Formula  Space group  Case  Theory  Remark  Result
Ni3Si  Pm-3m  migration of the iodine interstitial, lowest-energy state has I occupying a Si site with that Si displaced, I2 partial pressure 1 bar, assuming dilute solution and no compound  PBEsol + harmonic transition-state theory on rescaled r2SCAN geometries and vibrations  not checked against measurements; the lowest interstitial has a host atom off its site, which may take a high barrier to reach; the whole cell distorts with the interstitial, so it may depend much on the cell's size; the small cell strains the interstitial, raising its energy; the small cell strains the saddle, raising its energy; one saddle of the network is mostly a move of host atoms, with an assumed prefactor; a lower path may have been missed; reaching this path from the most stable site may cost more  log10 of the permeability in atoms/(m s) (100 °C) -108.9; log10 of the permeability in atoms/(m s) (400 °C) -52.7; log10 of the permeability in atoms/(m s) (800 °C) -26.6
amorphous oxide with a metal composition of In:Ga:Zn = 2:1:1  -  O atom (neighbours Ga at 1.86 Å (which has 4 O), Ga at 1.95 Å (5 O), Ga at 1.97 Å (4 O)), non-defective cell, melt-quench realization 7, spectrum broadened by 1 eV, photon energies calibrated using the experimental ZnO peak  LAK with a full core hole on r2SCAN geometries  such values missed their lab check; a learned potential made the glass  onset of the O K-edge absorption (where the cross-section reaches 0.25 Mb) 532.60 eV; centroid of the O K-edge absorption (over 528 to 548 eV) 538.66 eV; peak energy of the O K-edge absorption (the only peak) 534.6 eV
non-crystalline Ga-Zn oxide of metal composition Ga:Zn = 2:1  -  O atom (bonded to 1 Ga and 2 Zn; 3.89 Å from the defect) at an O vacancy with two H 3.4 and 5.8 Å away (charge +2; as one H on metal and a hydroxyl; the missing O was bonded to 2 Ga and 1 Zn; the metals nearest to the vacant site are Ga at 1.7 Å, Ga at 2.0 Å, Zn at 2.2 Å, Ga at 3.3 Å and Zn at 3.4 Å)  r2SCAN  not checked against measurements; a learned potential made the glass; includes a lasting rearrangement of the glass; without the cell's charged background, about 0.2 eV higher per unit of positive charge; with the core hole its sign may differ  initial-state O 1s binding-energy shift (relative to its element's mean in the defect-free film) -0.16 eV; initial-state O 1s binding-energy shift (relative to the same atom without the defect) 0.35 eV
amorphous HfO2 with 6.7 F per nm²  -  Xe atom (no bond to the surface) of reacted XeF2 (split into Xe (with no bond to the surface) and 2 × F (on Hf)), coverage 0.84 per nm²  r2SCAN ΔSCF on r2SCAN+rVV10 geometries  not checked against measurements; one small patch, and a learned potential made the glass; the surface is metastable, as it has a lower form; other products may be lower  core-level Xe 3d5/2 binding-energy shift (relative to Xe bonded to 2 F in gaseous XeF2) -4.46 eV; initial-state part of the Xe 3d5/2 shift (relative to Xe bonded to 2 F in gaseous XeF2) -3.54 eV; final-state (screening) part of the Xe 3d5/2 shift (relative to Xe bonded to 2 F in gaseous XeF2) -0.92 eV
near-interfacial O_i defect in an a-HfO2/a-InGa3Zn2O8 stack  -  z = 0.7 Å into a-HfO2 (z = 0 at interface 1), nearest bonded atoms 1 O at q = +2, 2 Hf and 2 Zn at q = -2  HSE06  one site in one model  net spin moment (charge state 0) 0.00 μB; length of the O atom's shortest bond, to O (charge state 0) 1.454 Å; intrinsic atomic orbital (IAO) charge of the O atom (charge state 0) -0.57 e
ZrB2  P6/mmm  V_B–O complex, oxygen with 1 B in its first coordination shell  r2SCAN  -  Bader charge of O -1.56 e; Bader volume of O 9.6 Å³
t-ZrO2 (space group P42/nmc) with uncompensated vacancies on 3.12% of the O sublattice  -  lattice-matched to the (001) plane of the polar phase at 0% biaxial strain, in its own lowest-energy orientation, Zr32O62 supercell  PBEsol  the same calculation in r2SCAN+rVV10 missed its lab check  energy relative to the polar Pca21 film 28.4 meV per formula unit
reaction CoH(PF3)4* → CoH(PF3)3* + PF3* on Si-terminated CoSi2(111) precovered with 4.0 CH3 per nm²  -  surface cell area 1.49 nm²  harmonic transition-state theory on r2SCAN+rVV10//rev-vdW-DF2  the same calculation in rev-vdW-DF2 missed its lab check on clean surfaces' barriers; the barrier may be too high, as the path starts above the reactants' lowest state; the layer rearranges into a higher form than its reference, and a lower one may exist; may be too fast, as any rise to the separated fragments isn't counted  log10 of the forward rate constant in s⁻¹ (200 °C) -8.8; log10 of the forward rate constant in s⁻¹ (300 °C) -4.9; log10 of the forward rate constant in s⁻¹ (400 °C) -2.1; log10 of the reaction probability per collision from the gas (300 °C, if the layer doesn't block it) -19.1
interstitially incorporated Pt in amorphous Si2N2O  -  net charge +3, Fermi energy at midgap, cell average over ground-state sites  HSE06 on r2SCAN geometries  not checked against measurements; a learned potential made the glass; charge or spin leaves the guest in some cells; the guest binds to a flaw of the glass in some cells  solution energy (against a free Pt atom) 3.10 eV
bare (100) facet of MgO  -  band of the rock of CH3 bonded to N (the 3rd highest in wavenumber of 3 such; 2 modes per cell) at the reacting site after the step SiMe3(NMe2) → SiMe3* + NMe2*, cell area 1.4 nm²  r2SCAN+rVV10  such values missed their lab check in r2SCAN+rVV10; the product may have lower forms  harmonic wavenumber (intensity-weighted mean) 1087 cm-1; harmonic wavenumber with D in place of H 832 cm-1
aqueous conversion of [Ca(C4H5O6)(H2O)7]⁺ (square antiprismatic, singlet, ligand bound by 1 carboxyl O, protonated at alcohol O ×2 and carboxyl O) to [Ca(C4H5O6)(H2O)4]⁺ (capped trigonal prismatic, singlet, ligand bound by 1 alcohol OH and 2 carboxyl O, protonated at alcohol O, carboxyl O and coordinated alcohol O)  -  balanced by liquid water; ligand, in any protonation state: L-tartrate  PBE0-D3(BJ)/SMD//B3LYP-D4 with no outer waters  not checked against measurements  standard Gibbs energy change at 25 °C -15.6 kJ/mol
GaN  -  zinc–zinc complex (Zn_Ga–Zn_Ga), lowest-energy configuration for each charge state  HSE06  not checked against measurements  transition level above valence band (0/-1) 0.33 eV; pressure coefficient of the transition level's height above the valence band (0/-1) 3 meV/GPa; pressure coefficient of the transition level's depth below the conduction band (0/-1) 35 meV/GPa
lone Mg adatom on stepped Ag(111) at the B step (triangular microfacet)  -  -  transition-state theory on PBEsol with r2SCAN+rVV10's prefactor  the same calculation in r2SCAN+rVV10 missed its lab check on barriers  rate per path of hopping along the step's foot (25 °C) 6.5e+08 s⁻¹; rate per path of hopping along the step's foot (100 °C) 3.4e+09 s⁻¹; rate per path of hopping along the step's foot (250 °C) 2.2e+10 s⁻¹; rate per path of hopping along the step's foot (400 °C) 6.4e+10 s⁻¹
O at a Σ = 5 (001) twist boundary in fcc Al  -  one solute per 0.80 nm² of boundary area  r2SCAN  not checked against measurements  free-surface segregation energy from an interstitial site in bulk Al (negative if bound) (solute at its most stable site on either fracture surface) -0.12 eV
tetragonal P42/nmc Hf0.5Zr0.5O2 with La substituting 3.12% of the cation sites and H substituting 1.56% of the anion sites  -  σ = 0, single SQS configuration, Zr16Hf15LaO63H  HSE06  not checked against measurements  calculated band gap (counting any defect levels) 5.65 eV
C_Si near the nitrided SiO2/4H-SiC(11-20) heterointerface  -  site bonded to 3 C + 1 N, 4H-SiC region, 2.3 Å from interface 1  HSE06  one site in one model; this method missed its lab check  isotropic C-13 hyperfine coupling of the atom with the most spin (charge state +1) 87.4 MHz
Co at the Ir/β-Si3N4 coincidence phase boundary, (111) plane of Ir against (0001) plane of β-Si3N4  -  energetically preferred site, 1.60 nm² of interface per solute atom, 25:3 surface cells matched at 30°, mismatch strain of 3.2% and 3.2% taken up by Si3N4  r2SCAN  an idealized interface, with no sites tried inside the Si3N4  shortest Co-Ir distance from the solute 2.54 Å; shortest Co-N distance from the solute 3.16 Å; shortest Co-Si distance from the solute 3.51 Å; Bader charge of the Co solute 0.61 e; Hirshfeld magnetic moment of the Co solute 2.06 μB; Voronoi volume of the Co solute 15.9 Å³
bixbyite In2O3(111) fluorinated to 3.4 bridge-bonded F atoms nm⁻²  -  surface In atom (bonded to 5 O, and to Cl of the adsorbate; 1.6 Å below the adsorbate-free surface's top heavy atom) beside reacted HCl (split into Cl (on In) and H (on O)), at a coverage of 0.56/nm²  PBEsol ΔSCF on r2SCAN+rVV10 geometries  its lab check passed, but had no case like this; its calibration, in a metal, may not carry over; other products may be lower  core-level In 3d5/2 binding energy (from the vacuum level of the adsorbate-free surface, calibrated to one measured line) 450.58 eV
reaction Al(CH3CH(CH2)CH3)(Cp)* → Al(Cp)* + CH3CH(CH2)CH3* on Al/Cu-terminated η2-CuAl(001) (axes b < c < a)  -  -  rev-vdW-DF2  this method puts whole depositions too far uphill  reaction energy (each species adsorbed separately) -0.18 eV
AlN  -  boron–nitrogen complex (B_Al–N_i), charge +3, Cs symmetry, local vibrational mode: the 2nd highest of 5  r2SCAN  the structure may be metastable in r2SCAN  isotope shift of the harmonic wavenumber (¹⁰B in place of ¹¹B at the defect's B) 38.6 cm-1
Ni(dmap)2 adsorbed on Al/Ni-terminated NiAl(110) precovered with 1.2 dmap per nm²  -  1.64 nm² cell, dmap: 1-dimethylamino-2-propoxide  rev-vdW-DF2  the layer has a lower arrangement that the search missed; the search may have missed a lower arrangement of the layer  shortest bond from adsorbate O to surface Al 1.86 Å; longest C-C bond length within the adsorbate 1.53 Å; longest Ni-O bond length within the adsorbate 2.06 Å; C-O bond length within the adsorbate 1.42 Å; longest Ni-N bond length within the adsorbate 2.20 Å; longest C-N bond length within the adsorbate 1.49 Å
amorphous In-Ga-Zn oxide (In:Ga:Zn = 1:1:2)  -  O atom (neighbours Ga at 1.86 Å (which has 4 O), Zn at 1.97 Å (4 O), In at 2.15 Å (5 O), Zn at 2.31 Å (5 O)), defect-free, quenched sample 5, 1 eV broadening, energy scale calibrated to ZnO's measured peak  r2SCAN with a full core hole  such values missed their lab check; a learned potential made the glass  onset of the O K-edge absorption (where the cross-section reaches 0.25 Mb) 532.23 eV; centroid of the O K-edge absorption (over 528 to 548 eV) 538.57 eV; peak energy of the O K-edge absorption (1st of 2 peaks) 534.3 eV; peak energy of the O K-edge absorption (2nd of 2 peaks) 537.2 eV
non-crystalline In-Ga oxide of metal composition In:Ga = 1:2  -  O atom (bonded to 2 In and 1 Ga; 2.87 Å from the defect) at an O vacancy with two H 3.5 and 4.1 Å away (charge 0; as two H on metals; the missing O was bonded to 1 In and 2 Ga; the metals nearest to the vacant site are Ga at 2.0 Å, In at 2.0 Å, Ga at 2.3 Å, In at 3.0 Å and In at 3.5 Å)  LAK on r2SCAN geometries  such values missed their lab check; a learned potential made the glass  quadrupole coupling C_Q of ¹⁷O 5.10 MHz
initially bare InP(110), after adsorbing 5.4 I per nm²  -  reaction HI(g) → I(surface) + 1/2 H2(g), 1.47 nm² cell  HSE06//r2SCAN+rVV10  r2SCAN+rVV10 missed its lab check on metals; a rebuilt layer, which a real surface needn't reach  mean reaction energy (from zero up to this coverage) -1.03 eV
4H-SiC  P63mc  N on C's site next to O on C's site, on the hexagonal site of C and the quasi-cubic site of C, net spin 1 μB at charge 0 and 0 μB at charge -1, in a metastable form at charge 0  DD-r2SCAN  one charge is never the lowest (negative U); it has rearranged away from the named sites; one vibration describes it poorly; such values missed their lab check  Huang Rhys factor (charge 0, from the geometry of charge -1) 13; effective phonon energy (charge 0, along the 0/-1 configuration coordinate) 45 meV; effective phonon energy (charge -1, along the 0/-1 configuration coordinate) 36 meV; emission width at 0 K (hole capture at charge -1) 0.31 eV
Ni2Al3  P-3m1  D5₁₃ structure, uniaxial tension along [0001], all other stress components relaxed  r2SCAN  -  true tensile stress (at 15% tensile strain) 22.7 GPa; true tensile stress (at 17.5% tensile strain) 23.8 GPa; true tensile stress (at 20% tensile strain) 24.4 GPa; true tensile stress (at 22.5% tensile strain) 24.5 GPa; true tensile stress (at 25% tensile strain) 24.0 GPa
an O vacancy holding two H in amorphous InGaZnO4 (cooled at 3 K/ps)  -  -  HSE06  a learned potential made the glass; not checked against measurements; in r2SCAN it would probably ionise first at some sites  standard deviation over sites of the lowest single-hop barrier (charge 0, from two H on metals to H2) 0.29 eV
rhombohedral Bi2Te3  R-3m  Br on Te's site, on the 3a site with 6 Bi neighbours at a mean 3.27 Å, with the pure elements as reservoirs  HSE06  not checked against measurements  formation energy with Fermi level in mid gap -0.67 eV; most stable charge with Fermi level in mid gap 1 e; formation energy with Fermi level at valence band top (charge +1) -1.10 eV
reactant complex of the gas-phase insertion ScCp2Cl + SiF2 → Sc(SiClF2)Cp2  -  spin-zero state  ωB97X-D3(BJ)  -  Sc-Cl distance (bond that the reaction breaks) 2.56 Å; Sc-Cl Mayer bond order (bond that the reaction breaks) 0.56; Sc-Si distance (bond that the reaction forms) 3.30 Å; Sc-Si Mayer bond order (bond that the reaction forms) 0.06; Si-Cl distance (bond that the reaction forms) 2.37 Å; Si-Cl Mayer bond order (bond that the reaction forms) 0.62
NbSi2  P6222  iridium diffusion by exchange with a vacancy, Nb-substitutional, in a pair with V_Nb, rich limits at Δμi = 0 or zero vacancy formation energy, whichever is reached first, without other compounds  optB86b-vdW on r2SCAN geometries  the same calculation in r2SCAN missed its lab check; an upper bound; diffusion in real samples may be far faster  activation energy of diffusion with equilibrium vacancies (Nb-rich) 8.08 eV; activation energy of diffusion with equilibrium vacancies (Si-rich) 6.49 eV
dissociation of adsorbed N2H4 into 2 NH2* on Rh(211) precovered with 1.7 EtCp nm⁻²  -  surface cell area 1.78 nm²  optB88-vdW//rev-vdW-DF2  the same calculation in rev-vdW-DF2 missed its lab check on clean surfaces' barriers; any barrier to entering the layer is left out  energy of the transition state relative to the gas-phase reactant -1.21 eV
Ru(0001), with a quarter layer of O in hcp hollows (2×2)  -  surface Ru atom (bonded to 9 Ru, and to F of the adsorbate; 1.2 Å below the adsorbate-free surface's top heavy atom; one of 2 alike) beside intact adsorbed TiF4, coverage 0.99 per nm²  r2SCAN on r2SCAN+rVV10 geometries  a bond of the surface opens  Bader charge of Ru (ground state) 0.19 e; Bader charge of Ru (with the core hole, counting its charge) -0.11 e; range of the initial-state Ru 3d5/2 shifts over the like atoms (highest less lowest) 0.17 eV